crystal & symmetry & system & theory & formation enthalpy [eV] \\
\hline
InAlB4N6 & Cm & neutral B vacancy (site 2 of 4), 36-atom cell, from the pure elements & SevenNet-0 (machine-learned potential) & 2.98 \\